DFT results

crystal; space group; case; theory; result
AuCu2Al; Pmmm, orthorhombic; (110)-oriented surface, 6.6 Å film; GGA-PBEsol; "average nearest-neighbor distance 2.571 Å; geometric slab thickness excluding atomic radii 4.580 Å; closest atom–atom distance 2.508 Å"
BiSbSTe2; R3m, rhombohedral; free-standing 2D crystal, 1 layer; PBE+D3(BJ); "average nearest-neighbor distance 2.925 Å; z_max − z_min of the atomic positions 7.234 Å; unit-cell parameter a 4.182 Å"
In3PAs2; Imm2, orthorhombic; (010)-oriented surface, 6.4 Å film; GGA-PBEsol; "average nearest-neighbor distance 2.581 Å; geometric slab thickness excluding atomic radii 4.769 Å; closest atom–atom distance 2.558 Å"
TiMoN; Imma, orthorhombic; (110)-oriented surface, 4.5 Å film; GGA-PBEsol; "average nearest-neighbor distance 1.952 Å; geometric slab thickness excluding atomic radii 2.989 Å; closest atom–atom distance 1.880 Å"
AgCrS2; R3m; (11-20) surface, 5.3 Å film; GGA-PBE; "average nearest-neighbor distance 2.344 Å; geometric slab thickness excluding atomic radii 3.796 Å; closest atom–atom distance 2.295 Å"
ordered Hf0.5Zr0.5O2; P2_1, monoclinic; (100)-oriented surface, 10.1 Å film; GGA-PBEsol; "average nearest-neighbor distance 2.053 Å; geometric slab thickness excluding atomic radii 9.268 Å; closest atom–atom distance 1.953 Å"
AuCu2Sn; Cmcm; (001) surface, 8.8 Å film; GGA-PBEsol; "average nearest-neighbor distance 2.679 Å; geometric slab thickness excluding atomic radii 6.936 Å; closest atom–atom distance 2.640 Å"
CuSn4AuBi4; C2, monoclinic; (100)-oriented surface, 9.9 Å film; GGA-PBE; "average nearest-neighbor distance 2.749 Å; geometric slab thickness excluding atomic radii 8.622 Å; closest atom–atom distance 2.645 Å"
CuInSe2; P3m1, trigonal; (11-20)-oriented surface, 8.1 Å film; GGA-PBEsol; "average nearest-neighbor distance 2.436 Å; geometric slab thickness excluding atomic radii 6.821 Å; closest atom–atom distance 2.342 Å"
Hg; Im-3m, cubic; (001)-oriented surface, 7.6 Å film; GGA-PBE; "average nearest-neighbor distance 3.512 Å; geometric slab thickness excluding atomic radii 6.670 Å; closest atom–atom distance 3.512 Å"
ordered Cd0.5Zn0.5Se; P3m1, trigonal; (11-20)-oriented surface, 8.4 Å film; GGA-PBE; "average nearest-neighbor distance 2.490 Å; geometric slab thickness excluding atomic radii 6.985 Å; closest atom–atom distance 2.408 Å"
PbTe; P63/mmc; (010) surface, 11.6 Å film; r2SCAN meta-GGA; "average nearest-neighbor distance 3.175 Å; geometric slab thickness excluding atomic radii 10.27 Å; closest atom–atom distance 3.137 Å"